formula  case  method  remark  switching barrier [meV per 10-atom cell]
CuInP$_2$S$_6$ monolayer (CuInP$_2$S$_6$-type)  at +2% biaxial strain, uniform polarization reversal at fixed lattice  LDA  not checked against measurements  247.95
CuInP2S6-type monolayer of CuInP2Se6  uniform polarization reversal at fixed lattice  r2SCAN  not checked against measurements  159.54